Simulation summary

Within r2SCAN meta-GGA, La₂Ag₃Al (Cm) is found to have a width of hyperbolic range of 0.00 eV and a mean interband ε2 from 800 to 2500 nm of 48.

Within r2SCAN+rVV10, K₃Ce₂AcS₆ (C2/m) is found to have a nearest neighbours (Ce–S) of 2.88 Å, a nearest neighbours (Ac–S) of 2.98 Å and a nearest neighbours (K–S) of 3.18 Å.

Within r2SCAN+rVV10 shifted to the HSE06 gap, C₆H₇BrN₂O₃Pb (P2₁/c) is found to have an onset of direct absorption at 1 per μm of 3.43 eV, a calculated onset above band gap of 0.36 eV, an onset of direct absorption at 10 per μm of 4.50 eV, a direct absorption at 589 nm of 0.00 per μm and an efficiency of an ideal solar cell 0.5 μm thick by direct absorption of 1.8 %.

YCo₄Ge₆ (I-42m) was studied in r2SCAN meta-GGA, where its absorption of a small sphere in water (400 to 700 nm) equals 8.9 μm²/μm³ and its absorption of a small sphere in water (700 to 1350 nm) equals 3.6 μm²/μm³.

Within r2SCAN+rVV10, MgCd₅P₂Cl₆ (P-3m1) is found to have a mean Bader charge (Mg) of 1.75 e, a mean Bader charge (Cd) of 0.85 e, a mean Bader charge (P) of -0.73 e and a mean Bader charge (Cl) of -0.75 e.

Within r2SCAN meta-GGA, Mg₅Pd₆Sn (Cmmm) is found to have a width of hyperbolic range of 0.00 eV and a mean interband ε2 from 800 to 2500 nm of 25.

LiDyGe (P-62m) was studied in r2SCAN meta-GGA, where its reflectance (450 nm) equals 53 %, its reflectance (550 nm) equals 49 %, its reflectance (633 nm) equals 50 % and its reflectance (650 nm) equals 50 %.

SrIn₂ (Imma) was studied in r2SCAN meta-GGA, where its field gradient Vzz (Sr) equals 1.26 ×10²¹ V/m², its field gradient's asymmetry (Sr) equals 0.07, its quadrupole coupling size (Sr) equals 9.33 MHz, its highest NQR line (Sr) equals 1.55 MHz, its field gradient Vzz (In) equals -2.39 ×10²¹ V/m² and its field gradient's asymmetry (In) equals 0.49.